Computed values

Q: What does PBE give for PdNi6 [R-3] (strained +2.25% in shear between [1-100] and [0001])?
A: The net magnetic moment μ is 0.61 μB/atom.

Task: estimate the r²SCAN result for MnNiSiO4 [Pnma].
Answer: net magnetic moment μ 0.00 μB/atom

Q: What does r²SCAN give for fluorite PrO2 [Fm-3m] (at 12 GPa)?
A: The net magnetic moment μ is 0.33 μB/atom.

Task: estimate the PBEsol result for Gd2AuSn4 [P-4m2] (+1.2% uniaxial deformation along [100]).
Answer: net magnetic moment μ 2.00 μB/atom

Task: estimate the LDA result for HfCo3P2 [P6/mmm] (remark: doubtful).
Answer: net magnetic moment μ 0.12 μB/atom

Q: What does PBEsol give for a freestanding sheet of chromium ditelluride (CrTe2) (uniaxial strain εxx = -1.6%, x ∥ shortest lattice vector)?
A: The net magnetic moment μ is 0.80 μB/atom.

Q: What does PBE+U give for AgMn3O2F6 [P21/c]?
A: The net magnetic moment μ is 1.00 μB/atom.

Task: estimate the optB88-vdW result for SrFe2HfO6 [R3] (+2% (0001) biaxial strain).
Answer: net magnetic moment μ 0.00 μB/atom